tetragonal NbVRu2 in P4/mmm, #123 by HSE06 -> average DOS within approximately ±0.2 eV of the Fermi level 0.631 states/eV per atom, mean carrier speed at the Fermi energy 4.929 10⁵ m/s
tetragonal Ti5WRu4 in P4/mmm, #123, (110) slab, thickness t = 8.6 Å by r2SCAN+SOC (remark: doubtful: it includes the strain energy of another functional's geometry) -> surface energy σ 2.83 J/m²